DFT results

## unsupported (010) nanosheet comprising 6 cationic layers of orthorhombic Pca21-Hf<sub>0.5</sub>Zr<sub>0.5</sub>O<sub>2</sub>, c the polar axis, planes alternately Hf and Zr, 2×1 in-plane supercell, bare, 2 Hf replaced by Y and 1 missing O per 53 Å² cell, dopants in the middle layers
r2SCAN+rVV10 results
remark: not checked against measurements; includes a rearrangement of a face
solution energy relative to bixbyite Y<sub>2</sub>O<sub>3</sub> and monoclinic HfO<sub>2</sub>: -0.143 eV per Y
doping-induced change in vacuum-level offset (absolute value): 0.14 eV